Simulation summary

Calculations on C5H13N3O3 (space group P-1) (+1% biaxial strain in the (001) plane) with r²SCAN+D3(BJ) yield a longest distance from C to its first shell of neighbours of 1.317 Å and a strain normal to the (001) plane of -0.415 %. Calculations on monoclinic C12H8AuN5O3 (space group C2, monoclinic) (biaxially strained by +1.5% in the (001) plane) with r²SCAN+D3(BJ) yield a longest distance from C to its first shell of neighbours of 1.422 Å and a strain normal to the (001) plane of -1.131 %.